Compound  Symmetry  System  Theory  Remark  Result
ZrC (zirconium carbide)  Fm-3m, #225  Co_i diffusion  r²SCAN  not checked against measurements  migration barrier in all three dimensions 0.83 eV; transition-state solution energy of Co, highest saddle, vs. elemental bulk Co 5.89 eV
amorphous In-Ga-Zn-O (In:Ga:Zn = 2:3:1)  -  O atom (neighbours Ga at 1.90 Å (which has 5 O), Ga at 1.98 Å (4 O), In at 2.11 Å (5 O), Zn at 2.20 Å (5 O); 2.47 Å from the defect) at an O vacancy (charge 0; the missing O was bonded to 2 In and 2 Ga; nearest metals Ga at 1.6 Å, In at 1.8 Å, In at 2.5 Å, Ga at 2.8 Å and Zn at 2.9 Å), 1 eV broadening, energies calibrated against the measured ZnO peak  r2SCAN with half a core hole  not checked against measurements; a learned potential made the glass  O K-edge XANES peak height (absolute cross section, peak 1 of 4) 1.16 Mb; O K-edge XAS peak cross-section (peak 2 of 4) 1.00 Mb; O K-edge absorption cross section at the 3rd of 4 peaks 1.07 Mb; O K-edge XAS peak cross-section (peak 4 of 4) 0.38 Mb
single interstitial Ir atom in a-MgAl2O4  -  total cell charge 0, mean over cells of the lowest-energy site  PBEsol on r2SCAN geometries  not checked against measurements; a learned potential made the glass  insertion energy relative to bulk Ir 4.56 eV; dissolution energy with respect to a free Ir atom -3.81 eV
gaseous ZnMe(CH2SiMe3)  -  name: methyl(trimethylsilylmethyl)zinc  binary-encounter-Bethe (BEB) theory on G0W0 levels//ωB97X-D3(BJ)  this method missed its lab check  σ_max (total electron-impact ionization) 22.5 Å²
heavily doped InGaZnO4 (R3m) in which 1.4×10²¹ cerium atoms per cm³ replace 11.1% of the zinc atoms  -  ordered uncharged dopants in a crystal with separate gallium and zinc layers, r2SCAN-optimized lattice of the undoped material, spin-orbit effects ignored  LAK on r2SCAN geometries  the same calculation in HSE06 missed its lab check  electron optical mass 0.479 mₑ; intraband plasma frequency 1.98 eV
Si dangling bond back-bonded to three O atoms near the SiO2/Si(110) interface  -  4.3 Å into the amorphous SiO2 from interface 2, total charge 0, reaction: Si-H + HF → Si-F + H2  HISS + transition-state theory with a kT/h prefactor  one path at one site in one model; the reactants have a lower arrangement; not checked against measurements  log10 k_f (k_f in s⁻¹, ZPE-corrected) at 125 °C -3.8; log10 k_f (k_f in s⁻¹, ZPE-corrected) at 400 °C 3.2
α-PbO2-type TiO2 co-doped with 1 Y on Ti sites and 1 Cl on O sites in 16 formula units  -  minimum-energy configuration among those examined, symmetry P1, at zero applied stress  r2SCAN+rVV10  not checked against measurements; the α-PbO2-type cell is partly reconstructed; the α-PbO2-type cell's phonons weren't tested  shortest crystallographic axis length 4.656 Å; middle lattice parameter 4.935 Å; longest unit-cell edge 5.563 Å; V/f.u. 31.92 Å3; largest atomic shift from an ideal position 0.71 Å
interface model of monoclinic HfO2(001) on a-SiO2  -  O vacancy (charge +2; 4.9 Å into the amorphous SiO2 from the interface; nearest its centre are O at 2.1 Å, Si at 2.2 Å and Si at 2.3 Å) in a stack  PBEsol on HSE06 geometries  atoms' shifts narrowly missed their lab check; one small model of the interface  defect-induced ΔE_B(O 1s) (initial state, one atom 3.7 Å from the defect center, lower of 2 distinct values there) 0.79 eV; initial-state O 1s core-electron binding energy shift (ΔCEBE) induced by the defect on one atom lying 3.7 Å from its centre, the higher in value of 2 classes at that radius 1.04 eV; defect-induced initial-state O 1s core-level shift for one atom 3.8 Å from the defect center 1.29 eV; defect-induced initial-state Si 2p core-level shift for one atom 3.9 Å from the defect center 0.65 eV; defect-induced initial-state Si 2p core-level shift for one atom 4.0 Å from the defect center 1.82 eV
SiO2(101) surface (α-cristobalite) bearing 4.9 OH/nm² as single silanols  -  reaction O-V(NEtMe)3* + H2O → O-V(NEtMe)2(OH)* + HNEtMe (co-reactant's ligand exchange; following O-H* + V(NEtMe)4 → O-V(NEtMe)3* + HNEtMe; the grafted V is bonded to one O of the surface), slab model with a 1.63 nm² lateral cell  r2SCAN+rVV10  not checked against measurements  adsorption energy before reaction (negative if bound) -0.68 eV; reaction energy ΔE, separated reactants → separated products -0.15 eV; reaction energy at the most stable site found, from separated reactants to separated products -0.39 eV; reaction energy excluding product desorption (separated reactants to adsorbed products) -0.85 eV; ΔE_des of the gaseous product 0.70 eV
Ni2Si  Pnma  B migration by the interstitial mechanism  RPBE on rescaled r2SCAN geometries  not checked against measurements; reaching this path from the most stable site may cost more  activation energy for migration in the (100) plane neglecting zero-point energy 0.83 eV; diffusion barrier in the (100) plane with r2SCAN zero-point correction 0.80 eV
β-gallium oxide  -  complex formed by Zn incorporated on the Ga sublattice and H in an interstitial position, on Ga bonded to 4 O at 1.84 Å on average, magnetization 1 μB per cell at charge +1 and 0 μB per cell at charge 0  DD-r2SCAN  -  ΔQ (+1/0) 2.70 amu^½ Å; maximum displacement of any atom between the q = +1 and q = 0 geometries 0.19 Å
reaction TaCp(NH)* + H* → Ta(NH)* + CpH* on N-terminated ε-TaN(10-11)  -  -  harmonic transition-state theory on optB88-vdW//rev-vdW-DF2  the same calculation in rev-vdW-DF2 missed its lab check on barriers; the saddle has no imaginary mode on a rigid slab; the surface itself rearranges; the saddle is only one stage's, and another may be higher; DFT didn't follow the whole path; the saddle is mainly another motion than the bond's breaking  log10(k_f/s⁻¹) at 200 °C, per site at unit coverages -27.3; log10(k_f/s⁻¹) at 300 °C, per site at unit coverages -20.3; log10(k_f/s⁻¹) at 400 °C, per site at unit coverages -15.4; log10(k_rev/s⁻¹) at 300 °C, per site at unit coverages -6.6